First-principles data

Formula, Symmetry, System, Method, Result
Mg₂GeS₄, "Pnma, orthorhombic", Al-for-Ge substitution, r2SCAN with HSE06 band edges, zero phonon line (electron capture at charge 0) 2.76 eV; relaxation energy (electron capture at charge 0) 0.61 eV; mean phonon energy (electron capture at charge 0) 35 meV; lower bound on the Huang Rhys factor (electron capture at charge 0) 17.2; classical barrier to nonradiative capture (electron capture at charge 0) 1.90 eV; emission peak if radiative (electron capture at charge 0) 2.15 eV
ordered MoSe₀.₅S₁.₅, "P3m1, trigonal", "Mo monovacancy, Wyckoff site 1b, x = 1/3, y = 2/3, z = 0.49", r2SCAN+rVV10 with HSE06 band edges, zero phonon line (electron capture at charge 0) 0.60 eV; relaxation energy (electron capture at charge 0) 0.08 eV; mean phonon energy (electron capture at charge 0) 23 meV; lower bound on the Huang Rhys factor (electron capture at charge 0) 3.6; classical barrier to nonradiative capture (electron capture at charge 0) 0.81 eV; emission peak if radiative (electron capture at charge 0) 0.52 eV
RhSbP, "P2₁/c, monoclinic", O-for-P substitution, r2SCAN with HSE06 band edges, zero phonon line (hole capture at charge 0) 0.43 eV; relaxation energy (hole capture at charge 0) 0.14 eV; mean phonon energy (hole capture at charge 0) 26 meV; lower bound on the Huang Rhys factor (hole capture at charge 0) 5.4; classical barrier to nonradiative capture (hole capture at charge 0) 0.15 eV; emission peak if radiative (hole capture at charge 0) 0.29 eV
YInO3, P63cm, "In on Y's site, site 4b at 1/3 2/3 0.04", r2SCAN with HSE06 band edges, zero phonon line (electron capture at charge +1) 2.96 eV; relaxation energy (electron capture at charge +1) 0.92 eV; mean phonon energy (electron capture at charge +1) 50 meV; lower bound on the Huang Rhys factor (electron capture at charge +1) 18.6; classical barrier to nonradiative capture (electron capture at charge +1) 1.12 eV; emission peak if radiative (electron capture at charge +1) 2.04 eV